Simulation summary

crystal, symmetry, system, functional, remark, result
α-quartz SiO2, P3221, "F on O's site next to Sn on Si's site, net spin 1 μB at charge 0 and 0 μB at charge -1, in a metastable form at charge -1", HSE06, it has rearranged away from the named sites, mass-weighted displacement ΔQ between the charge states (0/-1) 5.85 amu^½ Å; largest displacement of an atom between the charge states (0/-1) 0.54 Å
bare RuO2(110), -, "ordered monolayer of the alcohol C12H26O (R-OH → RO* + H*, R = dodecyl, H* on a surface anion), 5.1 molecules per nm², 2 per cell", rev-vdW-DF2, "this kind of calculation missed its lab check; r2SCAN+rVV10's magnetism here may be an artefact; such changes were mostly too negative; protons moved, so the layer isn't quite the equation's product; without spin, though the layer may be magnetic", change in work function on coating -1.45 eV
"Ge(100)-(2×1), with one SH and one H on each dimer, and every SH on the same side of the row", -, "recoil ejection of H from the surface, kick along the outward normal to the H atom, which has 1 H-Ge bond to the surface and lies 0.89 Å below the highest atom, 1.28 nm² cell at 0 K", r²SCAN, -, length of its H-Ge bond to the surface (before the kick) 1.54 Å; Bader charge of the kicked H (before the kick) -0.25 e
otherwise clean Si(001)-(2×1) surface, -, "band of the bend of SiH bonded to Ge and two Si (mixed with the bend of SiH bonded to three Si; the higher in wavenumber of 2 such; one mode per cell) at the reacting site after the step SiH2* → SiH* + H* (bridging neighbouring atoms of two dimers in one row (Si and Ge)), cell covering 2.4 square nanometres", rev-vdW-DF2, not checked against measurements; the product may have lower forms, "infrared intensity (per cell, field normal to the surface) 0.0 km/mol"
Ge interstitial in a-ZrO2, -, "charge state +3, averaged over the lowest-energy site in each cell", r²SCAN, this method missed its lab check; a learned potential made the glass; charge or spin leaves the guest in some cells, distance from Ge to its nearest atom 1.79 Å
amorphous InGaZnO_x (In/Ga/Zn molar ratio 2/3/1), -, "In atom (neighbours O at 2.11, 2.16, 2.17, 2.17, 2.27 and 2.36 Å; nearest metal In at 3.02 Å; 4.2 Å from the defect) at an O vacancy holding one H (charge 0; as H on metal; the missing O was bonded to 1 In and 2 Ga; nearest metals Ga at 1.7 Å, In at 2.2 Å, Ga at 2.4 Å, Ga at 3.4 Å and Ga at 3.8 Å)", LAK on r2SCAN geometries, a learned potential made the glass; this form is never the stable one in HSE06, net s spin on the atom (in its PAW sphere) 0.003 electrons; net p spin on the atom (in its PAW sphere) 0.002 electrons; net d spin on the atom (in its PAW sphere) 0.001 electrons
VP2, No. 12, "r2SCAN-relaxed structure, b < c < a", PBEsol + Boltzmann transport with a constant relaxation time, the same calculation in r2SCAN missed its lab check on Hall coefficients for a constant mean free path; a component's sign depends on the scattering that is assumed, ordinary weak-field Hall coefficient at 295 K (negative if electron-like) (averaged over directions) -23.6 ×10⁻¹⁰ m³/C
reaction MoO2(acac)2* → MoO2(CH3C(O)CHC(CH2)O)(acac)* + H* on Mo(321) precovered with 16.2 B per nm², -, "1.67 nm² cell, acac: acetylacetonate", harmonic transition-state theory on r2SCAN+rVV10//rev-vdW-DF2, "the same calculation in rev-vdW-DF2 missed its lab check on clean surfaces' barriers; may be too fast, as any rise to the separated fragments isn't counted", log10 of the forward rate constant in s⁻¹ (200 °C) 3.0; log10 of the forward rate constant in s⁻¹ (300 °C) 4.5; log10 of the forward rate constant in s⁻¹ (400 °C) 5.6; log10 of the reaction probability per collision from the gas (300 °C) 0.0
single Co adatom on the Cu(111) surface whose outermost layer is one-quarter Pd, -, -, transition-state theory on r2SCAN+rVV10, "not checked against measurements; the added element's arrangement is assumed; only a scale, as the barrier is under 3 kT", rate per path of hopping in the easiest direction (400 °C) 1.3e+11 s⁻¹
tetragonal P42/nmc ZrO2 with Ag substituting 6.25% of the cation sites and charge-compensating vacancies on 4.69% of the O sites, -, "stress-free, Zr30Ag2O61 SQS supercell, one configuration", r2SCAN+rVV10, not checked against measurements, calculated band gap (counting any defect levels) 3.12 eV
H2O adsorbed at Ir(111) with 2.5 nm⁻² of pre-adsorbed Me-amd, -, "1.61 nm² cell, Me-amd: N,N'-dimethylacetamidinate", optB88-vdW//rev-vdW-DF2, the same calculation in rev-vdW-DF2 missed its lab check on clean surfaces; the clean surface's cell may differ in width; it binds differently on the clean surface, change in adsorption energy from the clean surface (positive if weaker) -0.10 eV
amorphous In-Ga-Zn oxide (In:Ga:Zn = 1:1:2), -, "Zn atom (bonded to 4 O at 1.94 to 2.03 Å), defect-free, quenched sample 7", r²SCAN, such values missed their lab check; a learned potential made the glass, quadrupole coupling C_Q of ⁶⁷Zn 10.1 MHz; field-gradient asymmetry η 0.84
molybdenite (MoS2), No. 194, "Nb–vacancy defect pair (Nb_Mo–V_S), 2H polytype, at the measured lattice, charge -1, atom: Mo with 5 S at 2.37 to 2.40 Å, 2.4 Å from the defect", PBEsol ΔSCF on r2SCAN geometries, "such values missed their lab check, which had only other elements", core-level Mo 3d binding-energy shift (relative to the perfect crystal) -0.66 eV
amorphous InGaZnO_x (In/Ga/Zn molar ratio 2/1/2), -, "In atom (bonded to 5 O at 2.06 to 2.39 Å), no defects, quench #5", r²SCAN, "such values missed their lab check, which had only other elements; a learned potential made the glass; the sign means little, as η is near 1", quadrupole coupling C_Q of ¹¹⁵In -309 MHz; field-gradient asymmetry η 0.91
h-BN, -, "Al–B defect pair (Al_B–B_N), at the measured lattice, charge +3, spin 1/2, about Cs symmetry, nucleus: Al with 3 N at 1.98 to 1.99 Å and 1 B at 2.13 Å, part of the defect, 2.13 Å from the atom with the most spin", HSE06, the isotropic part lacks core polarization, isotropic ²⁷Al hyperfine coupling a 180 MHz; axial ²⁷Al hyperfine coupling b (A∥ = a + 2b) 6.07 MHz
antiferroelectric ZrPbO3, -, "Pb-site vanadium, 4h Wyckoff site, 8 O neighbours, mean distance 2.73 Å", r²SCAN, -, "local moment on the V atom (charge +1, in its PAW sphere) 1.83 μB; local moment on the V atom (charge 0, in its PAW sphere) 2.58 μB; local moment on the V atom (charge -2, in its PAW sphere) 2.40 μB"
interstitial O near the HfO2/GaN(0001) interface, -, "5.4 Å into the GaN from interface 2, the N face, (000-1), of GaN against HfO2, bonded to 4 Ga at charge +2, bonded to 2 Ga + 1 N at charge 0", HSE06, one site in one model; includes a wider rearrangement of the stack; the defect moves or rebonds away from this site; this method missed its lab check, effective correlation energy U (charge +1) -0.20 eV
AlN, -, "Li–Ti defect pair (Li_Al–Ti_Al), charge -2, spin 1/2, about Cs symmetry, nucleus: Al with 4 N at 1.86 to 1.92 Å, 3.26 Å from the atom with the most spin, mean of 2 alike", DD-PBE0 on HSE06 geometries, -, quadrupole coupling eQVzz/h of ²⁷Al -3.87 MHz; net spin on the atom (in its Voronoi cell) 0.005 electrons
Al(N(CH3)2)I(ads) → Al(N(CH3)2)(ads) + I(ads) on D0₂₃ ZrAl3(110) (Al-terminated), -, -, optB88-vdW//rev-vdW-DF2, the same calculation in rev-vdW-DF2 missed its lab check, activation barrier from the adsorbed reactant 0.42 eV
a-InGaO (In:Ga = 1:2), -, "O atom (bonded to 1 In and 2 Ga at 1.80 to 2.22 Å), no defects, quench #8", r²SCAN, such values missed their lab check; a learned potential made the glass, quadrupole coupling C_Q of ¹⁷O 4.29 MHz; field-gradient asymmetry η 0.76
m-ZrO2, -, "interstitial N (N_i), overall spin moment 1 μB when the defect charge is -2, 0 μB when it is -3", DD-r2SCAN, "one charge is never the lowest (negative U); the carrier changes its orbital on the way; such barriers missed their lab check, and real ones can be far lower", classical capture barrier from the configuration-coordinate curves (electron capture at charge -2) 0.25 eV; Marcus capture barrier (electron capture at charge -2) 0.11 eV
a-GaZnO (Ga:Zn = 2:1), -, "Zn atom (bonded to 4 O; 3.14 Å from the defect) at interstitial H (charge -1; as H on metal; nearest metals Ga at 1.5 Å, Ga at 2.6 Å, Ga at 2.8 Å, Ga at 3.1 Å and Zn at 3.1 Å)", LAK on r2SCAN geometries, "such values missed their lab check; a learned potential made the glass; usually not the lowest form at this charge; includes a lasting rearrangement of the glass; the sign means little, as η is near 1", quadrupole coupling C_Q of ⁶⁷Zn -16.0 MHz
reaction Ru(PhEt)(chd)* → Ru(cyclo[CH2CHCHCHCHCH])(PhEt)* + H* on Ru(10-15) precovered with 11.8 H per nm², -, "1.69 nm² cell, PhEt: ethylbenzene, chd: 1,3-cyclohexadiene", RPBE//rev-vdW-DF2, "an adsorbate's ring lies on the surface, and has nearly left its metal; the barrier may be too low, as DFT didn't follow the whole path", activation barrier from the adsorbed reactant 0.55 eV
gas-phase dissociative ionization e⁻ + HfBr(NMe2) → HfBr + NMe2⁺ (rearranged) + 2 e⁻, -, -, PBE0-D3(BJ)//ωB97X-D3(BJ), not checked against measurements; the spin-orbit correction may lower a closed shell slightly too much, thermochemical threshold energy at 0 K 9.98 eV